* CdPbAgNaCl6 (R3): SOGGA (remark: doubtful: it includes the strain energy of another functional's geometry) enthalpy of mixing ΔH_mix from the R3 end members Na2PbCdCl6 and Ag2PbCdCl6 0.420 meV/atom